{"formula": "Ni3Pt2Al4", "sg": "C2/m", "xc": "DFT-r2SCAN", "interband ε2 (3 eV)": 10, "interband ε2 (5 eV)": 7.6}
{"formula": "CaPdAu2", "sg": "R-3m", "xc": "DFT-r2SCAN", "interband ε2 (0.5 eV)": 75, "interband ε2 (0.75 eV)": 57, "interband ε2 (1 eV)": 34, "interband ε2 (1.25 eV)": 23, "interband ε2 (1.5 eV)": 19, "interband ε2 (2 eV)": 14}
{"formula": "Cu3ZnTe4", "sg": "P-43m", "xc": "DFT-r2SCAN", "interband ε2 (0.5 eV)": 97, "interband ε2 (0.75 eV)": 33, "interband ε2 (1 eV)": 9.7, "interband ε2 (1.25 eV)": 5.1, "interband ε2 (1.5 eV)": 2.6, "interband ε2 (2 eV)": 1.2}
{"formula": "Hf4CuAu", "sg": "P4/mmm", "xc": "DFT-r2SCAN", "interband ε2 (0.5 eV)": 68, "interband ε2 (0.75 eV)": 48, "interband ε2 (1 eV)": 36, "interband ε2 (1.25 eV)": 27, "interband ε2 (1.5 eV)": 24, "interband ε2 (2 eV)": 19}
{"formula": "HfPtIn", "sg": "P-62c", "xc": "DFT-r2SCAN", "interband ε2 (3 eV)": 15, "interband ε2 (5 eV)": 12}
{"formula": "VMoC", "sg": "P3m1", "xc": "DFT-r2SCAN", "interband ε2 (0.5 eV)": 29, "interband ε2 (0.75 eV)": 24, "interband ε2 (1 eV)": 34, "interband ε2 (1.25 eV)": 41, "interband ε2 (1.5 eV)": 32, "interband ε2 (2 eV)": 22}
{"formula": "Hf3Ir3GaGe2", "sg": "P-62m", "xc": "DFT-r2SCAN", "interband ε2 (3 eV)": 18, "interband ε2 (5 eV)": 11}
{"formula": "CaCePt2As2", "sg": "P-3m1", "xc": "DFT-r2SCAN", "interband ε2 (0.5 eV)": 23, "interband ε2 (0.75 eV)": 20, "interband ε2 (1 eV)": 28, "interband ε2 (1.25 eV)": 26, "interband ε2 (1.5 eV)": 17, "interband ε2 (2 eV)": 13}
{"formula": "CaMg9Pt2", "sg": "I4_1/amd", "xc": "DFT-r2SCAN", "interband ε2 (0.5 eV)": 119, "interband ε2 (0.75 eV)": 65, "interband ε2 (1 eV)": 45, "interband ε2 (1.25 eV)": 29, "interband ε2 (1.5 eV)": 20, "interband ε2 (2 eV)": 12}
{"formula": "Cu5ZnGe", "sg": "C2/c", "xc": "DFT-r2SCAN", "interband ε2 (3 eV)": 11, "interband ε2 (5 eV)": 6.8}
{"formula": "Bi2Cu2ScO4Se2", "sg": "I4/mmm", "xc": "r2SCAN+rVV10", "interband ε2 (0.5 eV)": 15, "interband ε2 (0.75 eV)": 9.8, "interband ε2 (1 eV)": 0.69, "interband ε2 (1.25 eV)": 0.44, "interband ε2 (1.5 eV)": 0.74, "interband ε2 (2 eV)": 1.1}
{"formula": "BiGeTe3", "sg": "P2_1/m", "xc": "r2SCAN+rVV10", "interband ε2 (3 eV)": 27, "interband ε2 (5 eV)": 3.8}
{"formula": "LaSc2Zr", "sg": "R3m", "xc": "DFT-r2SCAN", "interband ε2 (0.5 eV)": 92, "interband ε2 (0.75 eV)": 55, "interband ε2 (1 eV)": 45, "interband ε2 (1.25 eV)": 35, "interband ε2 (1.5 eV)": 29, "interband ε2 (2 eV)": 23}
{"formula": "Zr3Ta2Ge3", "sg": "P6_3/mcm", "xc": "DFT-r2SCAN", "interband ε2 (3 eV)": 14, "interband ε2 (5 eV)": 11}
{"formula": "BaRu2Ge2B", "sg": "P4/mmm", "xc": "DFT-r2SCAN", "interband ε2 (3 eV)": 10, "interband ε2 (5 eV)": 10}
{"formula": "Ca2Ir4Ga3Ge", "sg": "P-4m2", "xc": "DFT-r2SCAN", "interband ε2 (0.5 eV)": 68, "interband ε2 (0.75 eV)": 37, "interband ε2 (1 eV)": 26, "interband ε2 (1.25 eV)": 25, "interband ε2 (1.5 eV)": 29, "interband ε2 (2 eV)": 24}